Simulation summary

At the RPBE on rescaled r2SCAN geometries level, an excess sulfur atom in a-Ti$_{37}$Al$_{27}$C$_{36}$ (average over simulation cells, zero-point energy not included) (remark: not checked against measurements; a site's energy may be too low, if the glass itself settled; a cell of the glass isn't fully settled; the settled glass's own saddles weren't calculated, which makes the barrier unsure; a most stable site has a host atom moved to another place, and a lower one may have been missed; the glass itself settled at a site, which makes this unsure; for H in metallic glasses such barriers are mostly above the measured ones; a learned potential made the glass) shows an activation energy of diffusion of 2.03 eV.